DFT results

We ran LAK on r2SCAN geometries on an O atom (bonded to 1 In and 2 Ga; 3.41 Å from the defect) at an O vacancy (charge 0; the missing O was bonded to 1 In and 2 Ga; nearest metals Ga at 1.5 Å, Ga at 1.7 Å, In at 2.2 Å, Ga at 3.5 Å and Ga at 3.6 Å) in amorphous indium gallium oxide with an atomic In:Ga ratio of 1:5 (remark: such values missed their lab check; a learned potential made the glass) and found that its ¹⁷O quadrupolar coupling constant C_Q is 4.08 MHz.
When an O atom (bonded to 3 In; 2.59 Å from the defect) at an O vacancy holding one H (charge -1; as H on metal; the missing O was bonded to 2 Ga; nearest metals Ga at 1.4 Å, Ga at 1.7 Å, Ga at 2.6 Å, In at 2.9 Å and In at 3.5 Å) in amorphous indium gallium oxide with an atomic In:Ga ratio of 1:2 is calculated with r²SCAN (remark: such values missed their lab check; a learned potential made the glass; metals trap two of the electrons, and in HSE06 such forms are almost never as stable as charge +1), the ¹⁷O quadrupolar coupling constant C_Q is 5.75 MHz and the ηQ is 0.17.
When an O atom (bonded to 1 In, 1 Ga and 2 Zn; 3.45 Å from the defect) at two interstitial H from a split H2 (charge 0; as one H on metal and a hydroxyl; the metals nearest to either H are Zn at 1.7 Å, Zn at 1.8 Å, Zn at 2.2 Å, In at 2.6 Å and In at 2.8 Å) in a-InGaZnO (In:Ga:Zn = 2:1:3) is calculated with r²SCAN (remark: such values missed their lab check; a learned potential made the glass), the ¹⁷O quadrupolar coupling constant C_Q is -1.98 MHz and the ηQ is 0.88.
When an O atom (bonded to 2 In and 1 Ga at 1.81 to 2.17 Å) in amorphous indium gallium oxide with an atomic In:Ga ratio of 1:1 (quenched sample no. 8, free of defects) is calculated with r2SCAN with semicore states (remark: such values missed their lab check; a learned potential made the glass; the sign means little, as η is near 1), the ¹⁷O quadrupolar coupling constant C_Q is 2.63 MHz.
When an O atom (bonded to 1 In and 2 Zn; 3.27 Å from the defect) at an O vacancy holding one H (charge +1; as H on metal; the missing O was bonded to 1 In and 2 Zn; nearest metals Zn at 1.8 Å, Zn at 1.9 Å, In at 2.4 Å, In at 3.4 Å and Zn at 3.5 Å) in amorphous In-Zn oxide (In:Zn = 1:1) is calculated with LAK on r2SCAN geometries (remark: such values missed their lab check; a learned potential made the glass), the ¹⁷O quadrupolar coupling constant C_Q is 3.91 MHz.
We ran r2SCAN with semicore states on an O atom (bonded to 2 In and 1 Zn at 2.00 to 2.12 Å) in amorphous indium zinc oxide with an atomic In:Zn ratio of 1:2 (quenched sample no. 7, free of defects) (remark: such values missed their lab check; a learned potential made the glass; the sign means little, as η is near 1) and found that its ¹⁷O quadrupolar coupling constant C_Q is 3.24 MHz.
When an O atom (bonded to 2 Ga and 1 Zn at 1.84 to 1.96 Å) (the higher in coupling of 2 such) in amorphous gallium zinc oxide with an atomic Ga:Zn ratio of 2:1 (quenched sample no. 8, free of defects) is calculated with r2SCAN with semicore states (remark: such values missed their lab check; a learned potential made the glass), the ¹⁷O quadrupolar coupling constant C_Q is 5.60 MHz.
When an O atom (bonded to 4 In at 2.12 to 2.36 Å) in amorphous indium gallium oxide with an atomic In:Ga ratio of 2:1 (quenched sample no. 7, free of defects) is calculated with LAK on r2SCAN geometries (remark: such values missed their lab check; a learned potential made the glass), the ¹⁷O quadrupolar coupling constant C_Q is 2.32 MHz.
When an O atom (bonded to 2 Ga and 1 Zn; 2.91 Å from the defect) at an O vacancy with one H 3.5 Å away (charge -1; as H on metal; the missing O was bonded to 1 In, 1 Ga and 1 Zn; the metals nearest to the vacant site are Zn at 1.7 Å, In at 1.9 Å, In at 2.4 Å, Zn at 3.3 Å and In at 3.4 Å) in amorphous In-Ga-Zn oxide (In:Ga:Zn = 2:1:2) is calculated with r²SCAN (remark: such values missed their lab check; a learned potential made the glass; it may ionize in a larger cell; metals trap two of the electrons, and in HSE06 such forms are almost never as stable as charge +1), the ¹⁷O quadrupolar coupling constant C_Q is 4.63 MHz and the ηQ is 0.30.
We ran r²SCAN on an O atom (neighbours Ga at 2.08 Å (which has 4 O), In at 2.09 Å (5 O), In at 2.19 Å (6 O), In at 2.31 Å (6 O); 2.68 Å from the defect) at an O vacancy holding one H (charge +1; as H on metal; the missing O was bonded to 2 In and 1 Ga; nearest metals Ga at 1.8 Å, In at 2.1 Å, In at 2.6 Å, In at 3.2 Å and In at 3.7 Å) in amorphous In-Ga-Zn oxide (In:Ga:Zn = 3:1:1) (remark: such values missed their lab check; a learned potential made the glass) and found that its ¹⁷O quadrupolar coupling constant C_Q is 1.23 MHz and its ηQ is 0.76.
When an O atom (bonded to 2 In and 2 Zn; 2.90 Å from the defect) at an O vacancy (charge 0; the missing O was bonded to 4 In; nearest metals In at 1.4 Å, In at 2.0 Å, In at 2.4 Å, In at 2.8 Å and Zn at 3.7 Å) in amorphous indium zinc oxide with an atomic In:Zn ratio of 2:1 is calculated with LAK on r2SCAN geometries (remark: such values missed their lab check; a learned potential made the glass), the ¹⁷O quadrupolar coupling constant C_Q is 3.78 MHz.
We ran LAK on r2SCAN geometries on an O atom (bonded to 2 In and 1 Ga at 1.81 to 2.10 Å) in amorphous InGaZnO4 (cooled at 3 K/ps) (defect-free, quenched sample 6) (remark: such values missed their lab check; a learned potential made the glass) and found that its ¹⁷O quadrupolar coupling constant C_Q is 5.55 MHz.
When an O atom (bonded to 4 In at 2.08 to 2.39 Å) in a-InGaZnO (In:Ga:Zn = 4:1:1) (quenched sample no. 6, free of defects) is calculated with LAK on r2SCAN geometries (remark: such values missed their lab check; a learned potential made the glass; the sign means little, as η is near 1), the ¹⁷O quadrupolar coupling constant C_Q is -3.06 MHz.
We ran r²SCAN on an O atom (bonded to 2 In and 1 Ga; 3.65 Å from the defect) at an O vacancy (charge 0; the missing O was bonded to 4 In; nearest metals In at 1.7 Å, In at 2.2 Å, In at 2.4 Å, In at 2.8 Å and In at 3.3 Å) in amorphous In-Ga oxide (In:Ga = 3:1) (remark: such values missed their lab check; a learned potential made the glass; it may ionize in a larger cell) and found that its ¹⁷O quadrupolar coupling constant C_Q is 5.36 MHz and its ηQ is 0.13.
When an O atom (bonded to 4 Zn at 1.96 to 2.09 Å) in amorphous indium zinc oxide with an atomic In:Zn ratio of 1:5 (quenched sample no. 6, free of defects) is calculated with LAK on r2SCAN geometries (remark: such values missed their lab check; a learned potential made the glass), the ¹⁷O quadrupolar coupling constant C_Q is 2.35 MHz.
We ran LAK on r2SCAN geometries on an O atom (neighbours Ga at 1.90 Å (which has 4 O), Zn at 2.02 Å (4 O), In at 2.10 Å (5 O), Zn at 2.41 Å (5 O); 2.47 Å from the defect) at an O vacancy (charge 0; the missing O was bonded to 1 In, 1 Ga and 2 Zn; nearest metals Zn at 1.6 Å, Zn at 1.7 Å, In at 2.2 Å, Ga at 2.4 Å and Zn at 2.8 Å) in amorphous In-Ga-Zn oxide (In:Ga:Zn = 1:3:6) (remark: such values missed their lab check; a learned potential made the glass) and found that its ¹⁷O quadrupolar coupling constant C_Q is 4.37 MHz and its ηQ is 0.42.